Simulation summary

* MgGa$_2$SiN$_4$(110) [I-42m]: band alignment (HSE06, as a correction to r2SCAN+rVV10) (remark: from the mean of two faces 0.9 eV apart) limiting barrier from InP by HSE06 1.01 eV, barrier for holes from InP by HSE06 at the most stable face 1.01 eV, barrier for electrons from InP by HSE06 at the most stable face 1.62 eV
* CuHg$_2$AlTe$_4$(010) [Pmn2$_1$]: band alignment (HSE06, as a correction to r2SCAN+rVV10) limiting barrier from InP by HSE06 -0.35 eV, barrier for holes from InP by HSE06 at the most stable face -0.35 eV, barrier for electrons from InP by HSE06 at the most stable face -0.05 eV
* wurtzite-stannite Cu$_2$MgSiSe$_4$(010): band alignment (HSE06, as a correction to r2SCAN+rVV10) limiting barrier from InP by HSE06 0.06 eV, barrier for holes from InP by HSE06 at the most stable face 0.06 eV, barrier for electrons from InP by HSE06 at the most stable face 0.67 eV
* IrTaO$_4$(100) [I4$_1$md]: band alignment (HSE06, as a correction to r2SCAN+rVV10) limiting barrier from InP by HSE06 0.09 eV, barrier for holes from InP by HSE06 at the most stable face 1.00 eV, barrier for electrons from InP by HSE06 at the most stable face 0.09 eV
* NbO$_2$F (niobium dioxide fluoride) [Cc], (010) facet: band alignment (HSE06, as a correction to r2SCAN+rVV10) (remark: a learned potential puts a cut that couldn't be used 0.06 J/m² lower) limiting barrier from InP by HSE06 -1.26 eV, barrier for holes from InP by HSE06 at the most stable face 3.88 eV, barrier for electrons from InP by HSE06 at the most stable face -1.26 eV
* quadruple perovskite YCu$_3$Cr$_4$O$_{12}$(211): band alignment (HSE06, as a correction to r2SCAN+rVV10) (remark: from the mean of two faces 0.6 eV apart; a learned potential puts a cut that couldn't be used 0.15 J/m² lower) limiting barrier from InP by HSE06 -1.07 eV, barrier for holes from InP by HSE06 at the most stable face 1.10 eV, barrier for electrons from InP by HSE06 at the most stable face -1.07 eV
* Sr$_2$DyRuO$_6$(11-1) [C2/m]: band alignment (HSE06, as a correction to r2SCAN+rVV10) (remark: from the mean of two faces 1.0 eV apart) limiting barrier from InP by HSE06 -0.41 eV
* Sr$_2$NdRuO$_6$(11-1) [C2/m]: band alignment (HSE06, as a correction to r2SCAN+rVV10) (remark: from the mean of two faces 0.7 eV apart; about 1.0 eV more on a face of like energy) limiting barrier from InP by HSE06 -0.59 eV
* Cu$_2$CdSiSe$_2$S$_2$(100) [C2]: band alignment (HSE06, as a correction to r2SCAN+rVV10) limiting barrier from InP by HSE06 -0.13 eV, barrier for holes from InP by HSE06 at the most stable face -0.13 eV, barrier for electrons from InP by HSE06 at the most stable face 0.62 eV
* TiNF (titanium nitride fluoride) [Pmmn], (001) facet: band alignment (HSE06, as a correction to r2SCAN+rVV10) limiting barrier from InP by HSE06 -1.14 eV, barrier for holes from InP by HSE06 at the most stable face 1.45 eV, barrier for electrons from InP by HSE06 at the most stable face -1.14 eV
* Cu3VTe3Se [R3m], (10-11) surface: band alignment (HSE06, as a correction to r2SCAN+rVV10) limiting barrier from InP by HSE06 -1.08 eV, barrier for holes from InP by HSE06 at the most stable face -1.08 eV, barrier for electrons from InP by HSE06 at the most stable face 0.72 eV